Calculated properties

Boltzmann equation in r2SCAN run on corundum-type gallia finished: share of the lattice thermal conductivity that is tunnelling between modes at 300 K by the Boltzmann equation in r2SCAN = 3.53 %, ratio of the best direction's lattice thermal conductivity to the worst's at 300 K by the Boltzmann equation in r2SCAN = 1.19, lattice thermal conductivity in its worst direction at 300 K by the Boltzmann equation in r2SCAN = 14.13 W/(m K), mean width of the phonons, as a share of their frequency, at 300 K by the Boltzmann equation in r2SCAN = 1.97 %, mean lattice thermal conductivity in r2SCAN at 300 K = 15.0 W/(m K); vs measured: Ga2O3 (β, C2/m): thermal conductivity = 21 W/(m K)
Boltzmann equation in r2SCAN run on stannite CdCu2SiTe4 finished: share of the lattice thermal conductivity that is tunnelling between modes at 300 K by the Boltzmann equation in r2SCAN = 1.96 %, ratio of the best direction's lattice thermal conductivity to the worst's at 300 K by the Boltzmann equation in r2SCAN = 1.28, lattice thermal conductivity in its worst direction at 300 K by the Boltzmann equation in r2SCAN = 4.12 W/(m K), mean width of the phonons, as a share of their frequency, at 300 K by the Boltzmann equation in r2SCAN = 1.50 %, mean lattice thermal conductivity in r2SCAN at 300 K = 4.89 W/(m K)
Boltzmann equation in r2SCAN+rVV10 run on As4CdGeIn2 in I-42m finished: share of the lattice thermal conductivity that is tunnelling between modes at 300 K by the Boltzmann equation in r2SCAN = 0.88 %, ratio of the best direction's lattice thermal conductivity to the worst's at 300 K by the Boltzmann equation in r2SCAN = 1.09, lattice thermal conductivity in its worst direction at 300 K by the Boltzmann equation in r2SCAN = 9.22 W/(m K), mean width of the phonons, as a share of their frequency, at 300 K by the Boltzmann equation in r2SCAN = 1.14 %, mean lattice thermal conductivity at 300 K by the Boltzmann equation in r2SCAN = 9.74 W/(m K), mean lattice thermal conductivity in r2SCAN with dispersion forces at 300 K in grains of 20 nm = 1.85 W/(m K)
Boltzmann equation in r2SCAN+rVV10 run on CuIn2AsTe2 in I-4m2 finished: share of the lattice thermal conductivity that is tunnelling between modes at 300 K by the Boltzmann equation in r2SCAN = 0.89 %, ratio of the best direction's lattice thermal conductivity to the worst's at 300 K by the Boltzmann equation in r2SCAN = 1.48, lattice thermal conductivity in its worst direction at 300 K by the Boltzmann equation in r2SCAN = 6.61 W/(m K), mean width of the phonons, as a share of their frequency, at 300 K by the Boltzmann equation in r2SCAN = 1.36 %, mean lattice thermal conductivity at 300 K by the Boltzmann equation in r2SCAN = 8.74 W/(m K), mean lattice thermal conductivity in r2SCAN with dispersion forces at 300 K in grains of 20 nm = 2.09 W/(m K)
Boltzmann equation in r2SCAN run on lithium samarium molybdate (LiSmMo2O8) in P2/c finished: share of the lattice thermal conductivity that is tunnelling between modes at 300 K by the Boltzmann equation in r2SCAN = 42.90 %, ratio of the best direction's lattice thermal conductivity to the worst's at 300 K by the Boltzmann equation in r2SCAN = 1.64, lattice thermal conductivity in r2SCAN at 300 K in the worst direction = 0.90 W/(m K), mean width of the phonons, as a share of their frequency, at 300 K by the Boltzmann equation in r2SCAN = 6.28 %, mean lattice thermal conductivity at 300 K by the Boltzmann equation in r2SCAN = 1.18 W/(m K)
Boltzmann equation in r2SCAN run on wurtzstannite Cu2GeMnS4 finished: share of the lattice thermal conductivity that is tunnelling between modes at 300 K by the Boltzmann equation in r2SCAN = 2.91 %, mean width of the phonons, as a share of their frequency, at 300 K by the Boltzmann equation in r2SCAN = 2.83 %
Boltzmann equation in r2SCAN+rVV10 run on HfSe2 in P-3m1 finished: share of the lattice thermal conductivity that is tunnelling between modes at 300 K by the Boltzmann equation in r2SCAN = 0.83 %, ratio of the best direction's lattice thermal conductivity to the worst's at 300 K by the Boltzmann equation in r2SCAN = 5.17, lattice thermal conductivity in r2SCAN with dispersion forces at 300 K in the worst direction = 2.22 W/(m K), mean width of the phonons, as a share of their frequency, in r2SCAN with dispersion forces at 300 K = 2.8 %, mean lattice thermal conductivity at 300 K by the Boltzmann equation in r2SCAN = 8.39 W/(m K)
Boltzmann equation in r2SCAN run on MgSnN2 in Pna21 finished: share of the lattice thermal conductivity that is tunnelling between modes at 300 K by the Boltzmann equation in r2SCAN = 0.00 %, ratio of the best direction's lattice thermal conductivity to the worst's at 300 K by the Boltzmann equation in r2SCAN = 1.15, lattice thermal conductivity in r2SCAN at 300 K in the worst direction = 42.9 W/(m K), mean width of the phonons, as a share of their frequency, at 300 K by the Boltzmann equation in r2SCAN = 0.40 %, mean lattice thermal conductivity at 300 K by the Boltzmann equation in r2SCAN = 45.52 W/(m K)
Boltzmann equation in r2SCAN run on Hg2SiSe4 in I-42m finished: share of the lattice thermal conductivity that is tunnelling between modes at 300 K by the Boltzmann equation in r2SCAN = 13.14 %, ratio of the best direction's lattice thermal conductivity to the worst's at 300 K by the Boltzmann equation in r2SCAN = 1.08, lattice thermal conductivity in its worst direction at 300 K by the Boltzmann equation in r2SCAN = 0.63 W/(m K), mean width of the phonons, as a share of their frequency, at 300 K by the Boltzmann equation in r2SCAN = 5.72 %, mean lattice thermal conductivity in r2SCAN at 300 K = 0.65 W/(m K)
Boltzmann equation in r2SCAN run on stannite-type CCoTS finished: share of the lattice thermal conductivity that is tunnelling between modes at 300 K by the Boltzmann equation in r2SCAN = 1.00 %, mean width of the phonons, as a share of their frequency, in r2SCAN at 300 K = 1.7 %
Boltzmann equation in r2SCAN run on MgSnO3 in R3c finished: share of the lattice thermal conductivity that is tunnelling between modes at 300 K by the Boltzmann equation in r2SCAN = 1.00 %, ratio of the best direction's lattice thermal conductivity to the worst's at 300 K by the Boltzmann equation in r2SCAN = 1.24, lattice thermal conductivity in its worst direction at 300 K by the Boltzmann equation in r2SCAN = 16.54 W/(m K), mean width of the phonons, as a share of their frequency, at 300 K by the Boltzmann equation in r2SCAN = 1.00 %, mean lattice thermal conductivity in r2SCAN at 300 K = 17.86 W/(m K); vs measured: MgSnO3 (phase not stated): thermal conductivity = 0.0808 W/(cm K) (321.7 K, bulk density 5.18 g/cm3, water absorption 0.26%)
Boltzmann equation in r2SCAN+rVV10 run on H7Mn4 in P-43m finished: share of the lattice thermal conductivity that is tunnelling between modes at 300 K by the Boltzmann equation in r2SCAN = 1.00 %, mean width of the phonons, as a share of their frequency, at 300 K by the Boltzmann equation in r2SCAN = 1.20 %
Boltzmann equation in r2SCAN+rVV10 run on silicon disulfide (SiS2) in P2_1/c finished: share of the lattice thermal conductivity that is tunnelling between modes at 300 K by the Boltzmann equation in r2SCAN = 1.99 %, ratio of the best direction's lattice thermal conductivity to the worst's at 300 K by the Boltzmann equation in r2SCAN = 6.52, lattice thermal conductivity in its worst direction at 300 K by the Boltzmann equation in r2SCAN = 1.24 W/(m K), mean width of the phonons, as a share of their frequency, at 300 K by the Boltzmann equation in r2SCAN = 0.78 %, mean lattice thermal conductivity at 300 K by the Boltzmann equation in r2SCAN = 4.74 W/(m K)
Boltzmann equation in r2SCAN+rVV10 run on LaGaTe2 in P21/m finished: share of the lattice thermal conductivity that is tunnelling between modes at 300 K by the Boltzmann equation in r2SCAN = 15.95 %, ratio of the best direction's lattice thermal conductivity to the worst's at 300 K by the Boltzmann equation in r2SCAN = 1.09, lattice thermal conductivity in its worst direction at 300 K by the Boltzmann equation in r2SCAN = 0.99 W/(m K), mean width of the phonons, as a share of their frequency, at 300 K by the Boltzmann equation in r2SCAN = 7.93 %, mean lattice thermal conductivity in r2SCAN with dispersion forces at 300 K = 1.04 W/(m K)
Boltzmann equation in r2SCAN run on Ge3NaP3 in Pmc2_1 finished: share of the lattice thermal conductivity that is tunnelling between modes at 300 K by the Boltzmann equation in r2SCAN = 2.41 %, ratio of the lattice thermal conductivity in r2SCAN at 300 K in the best direction to that in the worst = 12.55, lattice thermal conductivity in r2SCAN at 300 K in the worst direction = 0.80 W/(m K), mean width of the phonons, as a share of their frequency, in r2SCAN at 300 K = 1.1 %, mean lattice thermal conductivity at 300 K by the Boltzmann equation in r2SCAN = 4.30 W/(m K)
Boltzmann equation in r2SCAN run on cadmium germanium phosphide chalcopyrite finished: share of the lattice thermal conductivity that is tunnelling between modes at 300 K by the Boltzmann equation in r2SCAN = 0.96 %, ratio of the best direction's lattice thermal conductivity to the worst's at 300 K by the Boltzmann equation in r2SCAN = 1.00, lattice thermal conductivity in its worst direction at 300 K by the Boltzmann equation in r2SCAN = 14.02 W/(m K), mean width of the phonons, as a share of their frequency, at 300 K by the Boltzmann equation in r2SCAN = 0.68 %, mean lattice thermal conductivity in r2SCAN at 300 K = 14.1 W/(m K); vs measured: thermal conductivity = 11 W/(m K) (298 K)
Boltzmann equation in r2SCAN+rVV10 run on AlCuTe4Zn2 in I-42m finished: share of the lattice thermal conductivity that is tunnelling between modes at 300 K by the Boltzmann equation in r2SCAN = 0.84 %, ratio of the best direction's lattice thermal conductivity to the worst's at 300 K by the Boltzmann equation in r2SCAN = 1.03, lattice thermal conductivity in its worst direction at 300 K by the Boltzmann equation in r2SCAN = 12.28 W/(m K), mean width of the phonons, as a share of their frequency, at 300 K by the Boltzmann equation in r2SCAN = 1.00 %, mean lattice thermal conductivity at 300 K by the Boltzmann equation in r2SCAN = 12.52 W/(m K)
Boltzmann equation in r2SCAN+rVV10 run on AgCdGaTe3 in Cm finished: share of the lattice thermal conductivity that is tunnelling between modes at 300 K by the Boltzmann equation in r2SCAN = 4.38 %, ratio of the best direction's lattice thermal conductivity to the worst's at 300 K by the Boltzmann equation in r2SCAN = 1.32, lattice thermal conductivity in its worst direction at 300 K by the Boltzmann equation in r2SCAN = 1.42 W/(m K), mean width of the phonons, as a share of their frequency, at 300 K by the Boltzmann equation in r2SCAN = 3.45 %, mean lattice thermal conductivity in r2SCAN with dispersion forces at 300 K = 1.6 W/(m K)
Boltzmann equation in r2SCAN run on Hg4MgTe5 in I-4m2 finished: share of the lattice thermal conductivity that is tunnelling between modes at 300 K by the Boltzmann equation in r2SCAN = 11.50 %, mean width of the phonons, as a share of their frequency, in r2SCAN at 300 K = 7.0 %
Boltzmann equation in r2SCAN run on strontium orthosilicate (Sr2SiO4) in Imma finished: share of the lattice thermal conductivity that is tunnelling between modes at 300 K by the Boltzmann equation in r2SCAN = 21.17 %, ratio of the best direction's lattice thermal conductivity to the worst's at 300 K by the Boltzmann equation in r2SCAN = 1.67, lattice thermal conductivity in its worst direction at 300 K by the Boltzmann equation in r2SCAN = 1.75 W/(m K), mean width of the phonons, as a share of their frequency, at 300 K by the Boltzmann equation in r2SCAN = 3.89 %, mean lattice thermal conductivity in r2SCAN at 300 K = 2.3 W/(m K)
Boltzmann equation in r2SCAN+rVV10 run on SSb2Te2 in R-3m finished: share of the lattice thermal conductivity that is tunnelling between modes at 300 K by the Boltzmann equation in r2SCAN = 13.03 %, ratio of the best direction's lattice thermal conductivity to the worst's at 300 K by the Boltzmann equation in r2SCAN = 3.83, lattice thermal conductivity in its worst direction at 300 K by the Boltzmann equation in r2SCAN = 0.55 W/(m K), mean width of the phonons, as a share of their frequency, at 300 K by the Boltzmann equation in r2SCAN = 5.07 %, mean lattice thermal conductivity at 300 K by the Boltzmann equation in r2SCAN = 1.58 W/(m K)
Boltzmann equation in r2SCAN run on Y2AgS in Cmcm finished: share of the lattice thermal conductivity that is tunnelling between modes at 300 K by the Boltzmann equation in r2SCAN = 3.00 %, mean width of the phonons, as a share of their frequency, at 300 K by the Boltzmann equation in r2SCAN = 1.30 %
Boltzmann equation in r2SCAN run on Cd2Ge2AsP3 in C2 finished: share of the lattice thermal conductivity that is tunnelling between modes at 300 K by the Boltzmann equation in r2SCAN = 0.51 %, ratio of the best direction's lattice thermal conductivity to the worst's at 300 K by the Boltzmann equation in r2SCAN = 1.14, lattice thermal conductivity in its worst direction at 300 K by the Boltzmann equation in r2SCAN = 9.90 W/(m K), mean width of the phonons, as a share of their frequency, at 300 K by the Boltzmann equation in r2SCAN = 0.84 %, mean lattice thermal conductivity at 300 K by the Boltzmann equation in r2SCAN = 10.53 W/(m K)
Boltzmann equation in r2SCAN+rVV10 run on S3SnSr in Pnma finished: share of the lattice thermal conductivity that is tunnelling between modes at 300 K by the Boltzmann equation in r2SCAN = 8.00 %, ratio of the best direction's lattice thermal conductivity to the worst's at 300 K by the Boltzmann equation in r2SCAN = 2.26, lattice thermal conductivity in its worst direction at 300 K by the Boltzmann equation in r2SCAN = 1.81 W/(m K), mean width of the phonons, as a share of their frequency, at 300 K by the Boltzmann equation in r2SCAN = 2.20 %, mean lattice thermal conductivity at 300 K by the Boltzmann equation in r2SCAN = 2.63 W/(m K)